Calculated properties

[PBEsol ΔSCF on r2SCAN+rVV10 geometries] α-cristobalite SiO2(101) slab with single (Q3) silanols at a coverage of 4.9 nm⁻², C atom (in C5H14OSbSiTe; bonded to 2 H, O and C) of the adsorbed product of the step O-Sb(OEt)2* + Te(SiMe3)2 → O-Sb(OEt)(Te(SiMe3))* + SiMe3(OEt) (earlier: Sb(OEt)3 binds at O-H and loses OEt as EtOH), surface coverage 0.61 nm⁻² (remark: its lab check passed, but had no case like this; the product may have lower forms; less sure, as electrons probably drifted into a level that the hole pulls down): core-level C 1s binding energy (from the vacuum level of the adsorbate-free surface, calibrated to one measured line) = 291.86 eV